DFT results

## the reaction Mo(NH)F2* → MoF2* + NH* on Mo/N-terminated β-Mo2N(001)
harmonic transition-state theory on optB88-vdW//rev-vdW-DF2 results
remark: the same calculation in rev-vdW-DF2 missed its lab check on barriers
log10 of the forward rate constant in s⁻¹ at 200 °C: 1.3
log10 of the forward rate constant in s⁻¹ at 300 °C: 3.5
log10 of the forward rate constant in s⁻¹ at 400 °C: 5.0
300 °C reverse rate constant per site at unit coverages, log10(k/s⁻¹): 4.2

## thermal ALD of Rh on the Rh(211) surface from alternating pulses of [RhCl(PF3)2]2 and HCOOH, doses: 10 Pa for 2 s then 100 Pa for 10 s, with 5 s purges
a mean-field microkinetic model on rev-vdW-DF2 (worse than guessing on published processes) results
remark: this model missed its lab check; every site acts as a step edge in the model; unlimited, CVD-like growth from an endless supply of gas
net Rh GPC at 400 °C: 33 atoms/nm²